Computed values

Compound; Case; Functional; Remark; Substitution energy per O replaced with 2 F, relative to the clean slab, with HF as reactant and H2O as by-product (negative if exothermic) [eV]
freestanding (011)-oriented HfO2 thin film 8 cation layers thick, cut from the ferroelectric orthorhombic Pca2_1 phase; top and bottom surfaces each losing 3 O per 37 Å² cell and gaining 2 F per O lost, polar direction c; r2SCAN on r2SCAN+rVV10 geometries; "not checked against measurements; includes the effect of the field from its faces' net charge; the bare film is only metastable"; -2.112